formula, symmetry, system, functional, remark, result
tetragonal zinc orthotitanate, -, "substitutional As on the Zn site (As(Zn)) (6-fold site), 1 out of 8", r2SCAN, -, lattice constant a 6.043 Å; lattice constant c 8.495 Å; mean distance from the doped site to its 6 nearest neighbours 2.171 Å; change in volume per atom 2.808 %
In2Al2P3As, Fmm2, "Sn substituting for As, 1 in 4", LDA, doubtful, net spin moment of the cell 0.244 μB; largest spin moment on one atom 0.082 μB